compound & symmetry & system & functional & remark & result \\
\hline
InN(000-1):H & - & reaction In(CH3)3(g) + H* → In(CH3)2* + CH4(g) (exchange with a surface group; the molecule's C atom bonds to the surface group's H atom, and the rest of the molecule stays on the surface) at a surface N atom, H on three top atoms in four, 1.30 nm² cell & HSE06-D3(BJ)//r²SCAN+rVV10 & not checked against measurements & adsorption energy before reaction (negative if bound) -2.01 eV; reaction energy (from the separated reactants to the separated products) -1.22 eV; reaction energy (from the separated reactants to the adsorbed products, before desorption) -1.04 eV \\
monoclinic ZrO2 & P21/c & C on O's site next to N on O's site, charge +2, spin 1/2, on the O site with 3 Zr at a mean 2.09 Å and the O site with 3 Zr at a mean 2.09 Å, about C1 symmetry & PBEsol on HSE06 geometries & - & net spin on all the C atoms 0.34 electrons; net spin on all the N atoms 0.19 electrons; net spin on all the O atoms 0.17 electrons; net spin on all the Zr atoms 0.30 electrons \\
PtAl2 & Fm-3m, #225 & free-standing 0.79 nm thick (100) film, 5 atomic layers, both faces Al-terminated, 300 K, current along [001] & PBEsol + non-self-consistent spin-orbit coupling on rescaled r²SCAN geometries & not checked against measurements & ballistic conductance per width 7.45 G₀/nm; ballistic conductance per cross-sectional area 0.734 ×10¹⁵ S/m²; ratio to the bulk's ballistic conductance per area 0.845; ratio to the bulk's conductivity (at the same constant relaxation time) 0.645 \\
rutile GeO2 & - & hydrogen–nitrogen complex (H_i–N_O), charge +1, Cs symmetry & r²SCAN & - & bond length H-O (at the defect) 0.989 Å; distance H···O (to the nearest acceptor that the defect's H faces) 1.91 Å; mean distance from N to 3 Ge neighbours (for the defect's N) 1.914 Å; net spin moment 1 μB \\
MeOH adsorbed on hydroxylated tetragonal SrTiO3(001), SrO-ended, with 3.3 OH that bridge two Sr and 3.3 lattice OH per nm² & - & coverage 0.83 per nm², intact & RPBE-D3//r²SCAN+rVV10 & not checked against measurements; the real surface's reconstruction is left out; the surface is metastable, as it has a lower form & adsorption energy (negative if bound) -0.90 eV \\
NbAl3 & I4/mmm, #139 & substitutional potassium impurity at the niobium site (KNb) & r²SCAN & not checked against measurements & solution energy (against bulk K and bulk Nb) 5.86 eV \\
Pd2Al3 & P-3m1, #164 & free-standing 0.44 nm diameter [0001] nanowire, 5 atoms per repeat, as Al3Pd2, 300 K, current along the wire & PBEsol on rescaled r²SCAN geometries & not checked against measurements & ballistic conductance 1.28 G₀; ballistic conductance per cross-sectional area 0.645 ×10¹⁵ S/m²; ratio to the bulk's ballistic conductance per area 1.40; ratio to the bulk's conductivity (at the same constant relaxation time) 1.08 \\
a-In–Ga–Zn–O with cation ratio In:Ga:Zn = 2:1:3 & - & O atom (bonded to 3 In and 1 Ga; 3.42 Å from the defect) at an O vacancy (charge +2; the missing O was bonded to 1 Ga and 3 Zn; nearest metals Zn at 2.3 Å, Zn at 2.4 Å, Zn at 2.6 Å, Ga at 3.0 Å and Zn at 3.4 Å) & r²SCAN & such values missed their lab check; a learned potential made the glass & quadrupole coupling C_Q of ¹⁷O -2.76 MHz; field-gradient asymmetry η 0.77 \\
Sn on Ga's site near the interface of amorphous HfO2 on amorphous InGaZnO4 & - & 1.2 Å into the amorphous InGaZnO4 from interface 1 & TASK & one site in one model; one charge is only metastable; includes a wider rearrangement of the stack; an unsure charge correction; the same calculation in HSE06 missed its lab check & transition level above valence band of amorphous InGaZnO4 (+1/0) 4.30 eV \\
bare Mo(110) & - & band of the antisymmetric C-H stretch of CH3 bonded to N (2 modes per cell) at the reacting site after the step NMe2* → NMe* + CH3* (earlier: NMe2 is adsorbed alone), 1.1 nm² cell & rev-vdW-DF2 & such values missed their lab check in r2SCAN+rVV10; the product may have lower forms & harmonic wavenumber (intensity-weighted mean) 2960 cm-1 \\
HfSiO4 & I41/amd & N on O's site next to a vacancy of O, in its lowest form at each charge & HSE06 & the supercell may bias an open shell's anisotropy; not checked against measurements & lowest principal value of the elastic dipole (positive if it expands the crystal) (charge +2, Fermi level at the valence band top) -4.2 eV; middle principal value of the elastic dipole (positive if it expands the crystal) (charge +2, Fermi level at the valence band top) 4.7 eV; highest principal value of the elastic dipole (positive if it expands the crystal) (charge +2, Fermi level at the valence band top) 18.9 eV \\
Co2Si & Pnma & randomly placed Si atoms on Co sites, 12.0 per 100 lattice sites, or 18% of the Co sites, begun with parallel moments & LDA on PBEsol geometries & any ferromagnetism of this host is weak, and may not be real; a cell changed shape, which a film might not allow & density of states at the Fermi level 0.69 states/(eV atom) \\
Ru & P63/mmc & H-O pair (interstitial H and interstitial O), 96-site supercell, 4.86 Å apart, sharing no host neighbours, H beside 6 Ru, O beside 4 Ru & RPBE on rescaled r²SCAN geometries & not checked against measurements & binding energy (positive if they attract) -0.009 eV \\
bare GaN(10-10) surface & - & ordered monolayer of the phosphonic acid C6H6F9O3P (R-PO(OH)2 → RPO3H* + H*, R = 1H,1H,2H,2H-perfluorohexyl, H* on a surface anion), 2.43 molecules per nm², 2 per cell & rev-vdW-DF2 & protons moved, so the layer isn't quite the equation's product & number of gauche bonds in the tails 0 per cell; mean number of bonds to the surface 2 per molecule; mean bond length from the molecule's O to the surface's Ga 1.85 Å \\
(110) surface of zinc-blende ZnS with a H2S coverage of one per top Zn, one third of it dissociated into SH and H & - & etch step *Zn + *SH + HF(g) + HF(g) → *Zn-F + HF(g) + H2S(g) (HF turning SH into H2S, with a second HF as the proton's relay), 1.22 nm² cell & rev-vdW-DF2//r²SCAN+rVV10 & not checked against measurements; a lower path may exist; the products lie above the transition state; the reference surface relaxed to a lower form; the saddle covers only part of the step & activation barrier (from the adsorbed state) 0.74 eV; transition-state energy (relative to the separated reactants) -0.17 eV \\
(EtCp)Rh(COD)/O2/H2 thermal ALD process for Rh on Rh(211) & - & doses: 10 Pa for 2 s then 100 Pa for 10 s then 100 Pa for 10 s, with 5 s purges, cod: 1,5-cyclooctadiene & a mean-field microkinetic model on rev-vdW-DF2 (worse than guessing on published processes) & this model missed its lab check; every site acts as a step edge in the model; the precursor already loosens a ligand as it lands; the model has no sink for the precursor's carbon, so any that stays limits growth; no sign that the precursor is stable; saturation is unsure, as dense layers rebuild the surface; the precursor may go on decomposing, so the real window may end far lower; the film may be impure & highest temperature of the ALD window (scanned from 50 to 400 °C) 400 °C \\
Ti substituting for Si at the coincidence interface of tetragonal WSi2(110) with Ta-terminated WC-type TaN(0001) & - & one solute atom per 0.71 nm², matched at 4:9 surface cells, rotated by 0.2°, TaN strained by 3.1% and 2.3% & RPBE & the same calculation in r2SCAN missed its lab check; an idealized interface, with no sites tried inside the TaN; the conductor would break within itself first & Rice-Wang change in the work of separation per solute atom (negative if embrittling) (solute on the WSi2 fracture surface) -0.54 eV \\
amorphous ternary oxide containing gallium and zinc in a mole ratio of 2 to 1 & - & Ga atom (bonded to 4 O; 3.84 Å from the defect) at interstitial H (charge -1; as a hydroxyl; nearest metals Ga at 2.4 Å, Ga at 2.6 Å, Ga at 2.9 Å, Zn at 3.0 Å and Ga at 3.1 Å) & r²SCAN & such values missed their lab check; a learned potential made the glass; metals trap two of the electrons & quadrupole coupling C_Q of ⁷¹Ga 24.7 MHz; field-gradient asymmetry η 0.49 \\
amorphous ternary oxide containing indium and gallium in a mole ratio of 3 to 1 & - & O atom (bonded to 3 In and 1 Ga; 2.76 Å from the defect) at an O vacancy (charge 0; the missing O was bonded to 2 In and 2 Ga; nearest metals Ga at 1.5 Å, Ga at 1.7 Å, In at 2.5 Å, In at 2.7 Å and In at 3.6 Å) & r²SCAN & not checked against measurements; a learned potential made the glass; with the core hole its sign may differ & initial-state O 1s binding-energy shift (relative to its element's mean in the defect-free film) 0.48 eV; initial-state O 1s binding-energy shift (relative to the same atom without the defect) -0.07 eV \\
a-Al2O3 (7.2 OH/nm²) & - & C atom (bonded to 3 H and N; one of 4 alike) of intact adsorbed W(NtBu)2(NMe2)2, coverage 0.45 per nm² & HSE06 ΔSCF on r²SCAN+rVV10 geometries & not checked against measurements; one small patch, and a learned potential made the glass; the surface is metastable, as it has a lower form; at best metastable, as a reacted form is lower & core-level C 1s binding-energy shift (relative to C bonded to 3 H and N in gaseous W(NtBu)2(NMe2)2) -0.87 eV \\
intermediate of the gas-phase protolysis Si(CH3)3(N(CH3)2) + HBr → SiBr(CH3)3 + HN(CH3)2 & - & singlet, whose only reacting bonds are the old Si-N and the new H-N & ωB97X-D3(BJ) & - & H-N distance (bond that the reaction forms) 1.10 Å; H-N Mayer bond order (bond that the reaction forms) 0.67 \\
isolated ZnO(0001) slab of 7 cation planes built from the P6_3mc wurtzite phase & - & 2×2 cell, with 2 × (OH⁻ added on the positive face and H⁺ added on the negative face), doped with 1 Mg for Zn per 36 Å² cell, dopants in the outermost cation layer at the polarization's positive face & r²SCAN+rVV10 & not checked against measurements; sensitive to the arrangement of H; the k-mesh can miss a band edge & ionisation energy (polarization's positive face) 4.17 eV; ionisation energy (polarization's negative face) 4.71 eV; electron affinity (polarization's positive face) 2.89 eV; electron affinity (polarization's negative face) 3.42 eV; calculated band gap (counting any surface states) 1.29 eV \\
Si30C10O55H30 supercell representing OSG (SiCOH) with 1 terminal methyl per 3 Si & - & reaction Si-O + HBr → Si-Br + H-O of one molecule with one Si-O bond, lowest found in a search over such bonds & r²SCAN on r²SCAN+rVV10 geometries & the same calculation in r2SCAN+rVV10 missed its lab check on reaction energies; the glass is a bond-switching model & reaction energy (from the free gas and the empty glass, negative if favourable) -0.13 eV \\
WSi2 & I4/mmm, #139 & He trapped at a vacancy of Si, He next to 9 Si and 5 W, including the vacancy's formation, He taken from He gas, removed Si referred to the pure element & r²SCAN+rVV10 on rescaled r²SCAN geometries & not checked against measurements; vacancy energies converge slowly with the cell's size in this crystal & solution energy (without zero-point energy) 4.03 eV; solution energy (with zero-point energy from r2SCAN) 4.14 eV \\